First-principles data

With r²SCAN, we obtain for trigonal Tl5In3Te4 (space group P3m1) a theoretical density of 7.497 g/cc, an average nearest-neighbour interatomic distance of 3.147 Å, an a-axis lattice constant of 9.462 Å, a lattice parameter c of 5.361 Å, an In–neighbour distance averaged over the 6 closest atoms of 3.218 Å and a Tl–neighbour distance averaged over the 6 closest atoms of 3.340 Å. With r²SCAN, we obtain for rhombohedral ordered CaPtSi0.75Ge0.25 (space group R3) a theoretical density of 7.044 g/cc, an average nearest-neighbour interatomic distance of 2.594 Å, an a-axis lattice constant of 9.025 Å, a lattice parameter c of 11.00 Å, a Si–neighbour distance averaged over the 3 closest atoms of 2.304 Å and a Ge–neighbour distance averaged over the 3 closest atoms of 2.398 Å. Calculations on In3AlGa3P2As5 (space group Cm) with HSE yield a theoretical density of 4.939 g/cc, an average nearest-neighbour interatomic distance of 2.455 Å, an a-axis lattice constant of 17.91 Å, a b of 4.101 Å, a lattice parameter c of 10.05 Å and a cell angle beta (conventional cell) of 112.1 degrees. Calculations on U4Co3PtSn2 (space group Amm2) with GGA-PBEsol yield a theoretical density of 14.10 g/cc, an average nearest-neighbour interatomic distance of 2.661 Å, an a-axis lattice constant of 3.418 Å, a b of 10.36 Å, a lattice parameter c of 10.38 Å and a Co–neighbour distance averaged over the 9 closest atoms of 2.763 Å. With r²SCAN, we obtain for trigonal TiCuAgF8 (space group P3m1) a theoretical density of 4.356 g/cc, an average nearest-neighbour interatomic distance of 1.925 Å, an a-axis lattice constant of 6.366 Å, a lattice parameter c of 4.033 Å, an Ag–neighbour distance averaged over the 5 closest atoms of 2.113 Å and a Cu–neighbour distance averaged over the 5 closest atoms of 2.008 Å. With GGA-PBEsol, we obtain for orthorhombic ordered Cu2Zn0.5Cd0.5PbTe4 (space group Amm2) a theoretical density of 6.548 g/cc, an average nearest-neighbour interatomic distance of 2.620 Å, an a-axis lattice constant of 8.747 Å, a b of 8.750 Å, a lattice parameter c of 12.37 Å and a Cd–neighbour distance averaged over the 4 closest atoms of 2.799 Å. Calculations on monoclinic ordered Zr0.5Ti0.5SnTe4 (space group C2/m) with r2SCAN+D3(BJ) yield a theoretical density of 6.154 g/cc, an average nearest-neighbour interatomic distance of 2.845 Å, an a-axis lattice constant of 14.15 Å, a b of 7.874 Å, a lattice parameter c of 8.090 Å and a cell angle beta (conventional cell) of 123.2 degrees. With r²SCAN, we obtain for Hf4Si3Ge (space group Pm-3m) a theoretical density of 9.402 g/cc, an average nearest-neighbour interatomic distance of 2.679 Å, an a-axis lattice constant of 5.358 Å, a Si–neighbour distance averaged over the 6 closest atoms of 2.679 Å and a Ge–neighbour distance averaged over the 6 closest atoms of 2.679 Å. With r²SCAN, we obtain for hexagonal Ca3Sb2P (space group P6_3) a theoretical density of 3.653 g/cc, an average nearest-neighbour interatomic distance of 2.917 Å, an a-axis lattice constant of 8.200 Å, a lattice parameter c of 6.163 Å, a nearest-neighbor distance averaged over P atoms of 2.615 Å and a nearest-neighbor distance averaged over Sb atoms of 2.848 Å. Calculations on monoclinic ordered Al0.75Ga0.25SnTe (space group Pm) with rVV10 yield a theoretical density of 4.656 g/cc, an average nearest-neighbour interatomic distance of 2.708 Å, an a-axis lattice constant of 7.571 Å, a b of 4.370 Å, a lattice parameter c of 12.50 Å and a cell angle beta (conventional cell) of 101.6 degrees. With r²SCAN, we obtain for YbAgGe (space group P-62m) a theoretical density of 9.500 g/cc, an average nearest-neighbour interatomic distance of 2.823 Å and an Ag–neighbour distance averaged over the 12 closest atoms of 3.068 Å. In experiments on it, the density is 9.801 g/cm³ (ZrNiAl type, 298 K, from lattice constants). With HSE, we obtain for Mg3ZnC4N8 (space group C2) a theoretical density of 2.227 g/cc, an average nearest-neighbour interatomic distance of 1.424 Å, an a-axis lattice constant of 10.56 Å, a b of 8.982 Å, a lattice parameter c of 5.477 Å and a cell angle beta (conventional cell) of 121.1 degrees. Calculations on tetragonal LiMnPt2Sn2 (space group P-4m2) with r²SCAN yield a theoretical density of 9.636 g/cc, an average nearest-neighbour interatomic distance of 2.674 Å, a Li–neighbour distance averaged over the 4 closest atoms of 2.707 Å and a Mn–neighbour distance averaged over the 4 closest atoms of 2.658 Å. With r²SCAN, we obtain for stannite Cu2ZnGeSe4 (space group I-42m) a theoretical density of 5.535 g/cc, an average nearest-neighbour interatomic distance of 2.406 Å, an a-axis lattice constant of 5.580 Å, a lattice parameter c of 11.20 Å and a Se–neighbour distance averaged over the 4 closest atoms of 2.419 Å. When it is measured, the density is 5.54 g/cm³ (tetragonal stannite, calculated from X-ray cell) and a = 5.61, c = 11.047 Å (stannite, 300 K). With HSE, we obtain for orthorhombic Sr2ZnP2 (space group Ibam) a theoretical density of 3.999 g/cc, an average nearest-neighbour interatomic distance of 2.728 Å, an a-axis lattice constant of 6.497 Å, a b of 12.48 Å, a lattice parameter c of 6.200 Å and a P–neighbour distance averaged over the 2 closest atoms of 2.487 Å. With r2SCAN+D3(BJ), we obtain for LaScI2Br2 (space group Pm) a theoretical density of 4.908 g/cc, an average nearest-neighbour interatomic distance of 2.866 Å, a Sc–neighbour distance averaged over the 6 closest atoms of 2.871 Å and a La–neighbour distance averaged over the 6 closest atoms of 3.128 Å. Calculations on monoclinic ordered CaMg5Al0.5Ga1.5 (space group C2) with GGA-PBEsol yield a theoretical density of 2.539 g/cc, an average nearest-neighbour interatomic distance of 2.818 Å, an a-axis lattice constant of 9.392 Å, a b of 10.53 Å, a lattice parameter c of 8.235 Å and a cell angle beta (conventional cell) of 116.0 degrees. With r²SCAN, we obtain for triclinic Tl5In3Zr2Te8 (space group P1) a theoretical density of 6.976 g/cc, an average nearest-neighbour interatomic distance of 3.026 Å, an a-axis lattice constant of 7.679 Å, a b of 8.654 Å, a lattice parameter c of 9.914 Å and a Tl–neighbour distance averaged over the 4 closest atoms of 3.329 Å. Calculations on tetragonal Co11Pb3Si2 (space group P4/mmm) with GGA-PBEsol yield a theoretical density of 10.99 g/cc, an average nearest-neighbour interatomic distance of 2.413 Å, an a-axis lattice constant of 6.085 Å, a lattice parameter c of 5.412 Å, a Si–neighbour distance averaged over the 8 closest atoms of 2.328 Å and a Pb–neighbour distance averaged over the 8 closest atoms of 2.634 Å. With GGA-PBEsol, we obtain for monoclinic Li2PbGeS2Se2 (space group P2) a theoretical density of 4.913 g/cc, an average nearest-neighbour interatomic distance of 2.422 Å, an a-axis lattice constant of 6.697 Å, a b of 6.701 Å, a lattice parameter c of 7.769 Å and a cell angle beta (conventional cell) of 90.06 degrees. Calculations on orthorhombic ordered Nb3Mo0.5W0.5 (space group Cmmm) with r²SCAN yield a theoretical density of 10.04 g/cc, an average nearest-neighbour interatomic distance of 2.817 Å, a Mo–neighbour distance averaged over the 8 closest atoms of 2.820 Å and a W–neighbour distance averaged over the 8 closest atoms of 2.825 Å. Calculations on monoclinic Mg4TeSeCl4 (space group C2/m) with r2SCAN+D3(BJ) yield a theoretical density of 3.272 g/cc, an average nearest-neighbour interatomic distance of 2.580 Å, an a-axis lattice constant of 19.04 Å, a b of 3.822 Å, a lattice parameter c of 6.627 Å and a cell angle beta (conventional cell) of 110.3 degrees. With r²SCAN, we obtain for RuIr3Pt2Ni2Si8 (space group Cm) a theoretical density of 11.09 g/cc, an average nearest-neighbour interatomic distance of 2.390 Å, an a-axis lattice constant of 11.66 Å, a b of 7.089 Å, a lattice parameter c of 5.929 Å and a cell angle beta (conventional cell) of 120.5 degrees. Calculations on Pt2CoRu5Al8 (space group I4/mmm) with r²SCAN yield a theoretical density of 9.166 g/cc, an average nearest-neighbour interatomic distance of 2.549 Å, an a-axis lattice constant of 4.234 Å, a lattice parameter c of 23.65 Å, a Co–neighbour distance averaged over the 8 closest atoms of 2.553 Å and a Ru–neighbour distance averaged over the 8 closest atoms of 2.556 Å. Calculations on orthorhombic TiV5Sn2O2 (space group Amm2) with r²SCAN yield a theoretical density of 6.821 g/cc, an average nearest-neighbour interatomic distance of 2.162 Å, an a-axis lattice constant of 7.940 Å, a b of 3.320 Å, a lattice parameter c of 10.56 Å and a Ti–neighbour distance averaged over the 2 closest atoms of 2.026 Å. With r²SCAN, we obtain for YbPd4Pt (space group Cmmm) a theoretical density of 12.44 g/cc, an average nearest-neighbour interatomic distance of 2.707 Å, an a-axis lattice constant of 5.243 Å, a b of 9.126 Å, a lattice parameter c of 4.430 Å and a Pt–neighbour distance averaged over the 6 closest atoms of 2.645 Å. With r2SCAN+D3(BJ), we obtain for monoclinic ordered Hf0.5Zr1.5SnS2Se4 (space group Cm) a theoretical density of 5.428 g/cc, an average nearest-neighbour interatomic distance of 2.632 Å, an a-axis lattice constant of 37.06 Å, a b of 3.749 Å, a lattice parameter c of 6.484 Å and a cell angle beta (conventional cell) of 100.1 degrees. With r²SCAN, we obtain for orthorhombic SrPdO3 (space group Cmcm) a theoretical density of 6.525 g/cc, an average nearest-neighbour interatomic distance of 2.119 Å, an a-axis lattice constant of 3.172 Å, a b of 10.22 Å, a lattice parameter c of 7.600 Å and a Sr–neighbour distance averaged over the 8 closest atoms of 2.548 Å. With GGA-PBEsol, we obtain for Co2RuNiCu3 (space group Amm2) a theoretical density of 9.936 g/cc, an average nearest-neighbour interatomic distance of 2.463 Å, an a-axis lattice constant of 3.543 Å, a b of 3.547 Å, a lattice parameter c of 24.91 Å and a Co–neighbour distance averaged over the 12 closest atoms of 2.491 Å. Calculations on monoclinic Ta2Te2Se (space group Pm) with GGA-PBEsol (remark: doubtful: the cell's symmetry or starting geometry may have kept it from a lower structure) yield a theoretical density of 9.474 g/cc, an a-axis lattice constant of 7.454 Å, a lattice parameter c of 10.07 Å and a cell angle beta (conventional cell) of 109.7 degrees. Calculations on monoclinic ordered ScTe0.75Se0.25 (space group C2/m) with r²SCAN yield a theoretical density of 5.468 g/cc, an average nearest-neighbour interatomic distance of 2.827 Å, an a-axis lattice constant of 28.25 Å, a b of 4.029 Å, a lattice parameter c of 7.062 Å and a cell angle beta (conventional cell) of 104.2 degrees. With r²SCAN, we obtain for tetragonal ordered La2Cu4GeSb2.5P0.5 (space group I-42m) a theoretical density of 7.557 g/cc, an average nearest-neighbour interatomic distance of 2.667 Å, an a-axis lattice constant of 6.290 Å, a lattice parameter c of 20.54 Å, a Sb–neighbour distance averaged over the 4 closest atoms of 2.635 Å and a P–neighbour distance averaged over the 4 closest atoms of 2.328 Å.